First-principles data

Within GFN1-xTB (tight binding), Al4P3As (Amm2) is found to have a transverse speed of sound in a polycrystal of 3.658 km/s and an elastic Debye temperature of 437.0 K.
Within MACE-MPA-0 (machine-learned potential), Al3P2As (Cm) is found to have a transverse speed of sound in a polycrystal of 3.701 km/s and an elastic Debye temperature of 442.4 K.
Within GFN1-xTB (tight binding), SnGeSi₄ (I4̄m2) (1/1 superlattice) is found to have a transverse speed of sound in a polycrystal of 3.026 km/s and an elastic Debye temperature of 350.7 K.